| Compound | Space group | Case | Functional | Remark | Result |
|---|---|---|---|---|---|
| Mg3HgTeSe3 | R3m | - | mBEEF | - | theoretical band gap 1.6 eV |
| Rb2LiAsO4 | Cmc21 | F_O center (site 3 of 3), substitution level 1/24 | SevenNet-0+D3(BJ) (machine-learned potential) | - | substitution energy -0.1 eV |
| InGaSe2 | P3m1 | neutral Se vacancy (site 2 of 4), 32-atom cell | hybrid DFT (HSE06) | - | theoretical widest gap near the Fermi level 0.968 eV; theoretical gap between filled and empty levels 0.968 eV |
| SrCrF4 | I4/mcm | Cl_F center, substitution level 1/16 | DFT (r2SCAN) | - | net spin moment of the cell 16 μB; largest spin moment on one atom 3.279 μB |
| Ca5Pd4Ag(110) | P4/mmm | film thickness 9.9 Å | r2SCAN+SOC | - | work function 3.0 eV |
| HfZrSn2S8 | C2/m | neutral V_S center (next to 1 Hf, 1 Sn and 1 Zr), 24-atom simulation cell, with respect to the elemental phases | r2SCAN+SOC | - | formation energy 2.0 eV |
| Ni5Al(010) | Pmmn | film thickness 11.1 Å | MEAM (force field) | - | surface energy 2.1 J/m² |
| Ni5Cu6 | C2/m | (001) surface, 10.7 Å film | DFT (PBEsol) | - | surface energy 2.4 J/m² |
| Ba2F5 | Ibam | S_F center (site 2 of 3), substitution level 1/20 | DFT (r2SCAN) | doubtful: the average over energy may be far from the value at the Fermi level itself, and can even change the other way | density of states within about 0.4 eV of the Fermi level 0.117 states/eV per atom |
| TlGaF6 | R-3 | Al_Ga center, substitution level 1/4 | MACE-MPA-0+D3(BJ) (machine-learned potential) | - | substitution energy -3.6 eV |
| NbRu3Al2 | P4/mmm | neutral V_Nb center, 24-atom simulation cell | vdW-DF2 | doubtful | density of states within about 0.4 eV of the Fermi level 0.723 states/eV per atom |
| Ca3SnPb2Hg3O6Cl6 | Cm | - | DFT (r2SCAN) | - | hole mass (harmonic mean over directions) 1.163 m_e; energy of mixing from CaPbHgO2Cl2 and CaSnHgO2Cl2 in the Cm structure -4.363 meV/atom |
| LuAlSi | Cmcm | neutral V_Si center, 36-atom simulation cell, with respect to the elemental phases | DFT (r2SCAN) | - | formation energy 1.6 eV |
| MgCd2Se3 | Cc | - | DFT (PBEsol) | - | volume 28 Å³ per atom |
| ordered GaP0.75Sb0.25(010) | Cm | film thickness 5.9 Å | SevenNet-l3i5 (machine-learned potential) | - | surface energy 0.6 J/m² |
| Y8Au4MgInGa2 | P2/m | - | DFT (r2SCAN) | doubtful: it includes the strain energy of another functional's geometry | energy of mixing from Y4Au2InGa and Y4Au2MgGa in the R-3m structure -3.997 meV/atom |